r²SCAN run on Be₂HgZnTe₄ in P3m1, no. 156 finished: mean electron mass = 0.15 electron masses